Computed values

We ran HSE12s on Al4Co5 (I4/mmm, #139) and found that its computed band gap is 0.00 eV.
When Pb5Mg2Se2Te5 (R3m, #160) (biaxially strained by +0.5% in the (0001) plane) is calculated with PBEsol, the V/N is 29.9 Å^3/atom.